Computed values

SiO2 [I4/mmm] by GGA-PBE -> electron band mass 0.58 m_0 [expt.: SiO2 (amorphous): electron mass = 0.5 m_e (film, tunnelling effective mass, thermally grown thin oxide, Fowler-Nordheim tunnelling)]
InGaTe2, sheet by GGA-PBEsol (remark: doubtful) -> electron band mass 0.12 m_0
fluorite CdF2 [Fm-3m] by r2SCAN+D3(BJ) -> electron band mass 0.40 m_0 [expt.: electron mass = 0.4 m_e]
Ge4N4OS [Cm], -2% uniaxial strain along [010] by DFT-LDA -> electron band mass 0.29 m_0
GeS7SbY3 [P3m1] by rVV10 -> electron band mass 0.39 m_0
CdO4Zn3 [Cm], +2% biaxial strain in the (100) plane, other dimensions held by GGA-PBEsol (remark: doubtful: the gap is so narrow that the bands may be inverted) -> electron band mass 0.06 m_0
O4TiZr [P-4m2] by mBJ (remark: doubtful) -> electron band mass 1.55 m_0
double perovskite AlH6LiNa2, +1% uniaxial strain along [110] by GGA-PBEsol (remark: doubtful) -> electron band mass 0.53 m_0
MgGeN2 [R3m] by DFT-LDA -> electron band mass 0.14 m_0
Cd5Pb3Te8 [Cm] by GGA-PBE -> electron band mass 0.23 m_0
2H-S2W [P63/mmc] by GGA-PBE -> electron band mass 0.54 m_0
Si3N4 [P31c], on the lattice of Ge3N4 by RPBE -> electron band mass 0.34 m_0 [expt.: Si3N4 (amorphous): electron mass = 0.5 m_e (film, approximate value)]
AuNaSe [Cmme] by GGA-PBE -> electron band mass 0.52 m_0
O5SeSn6 [Amm2] by rev-vdW-DF2 -> electron band mass 0.40 m_0
BaO6SrTi2 [P4/mmm], +2% biaxial strain in the (001) plane, other dimensions held by GGA-PBEsol -> electron band mass 0.58 m_0
Mo3Te8W [Imm2] by SCAN (remark: doubtful) -> electron band mass 0.50 m_0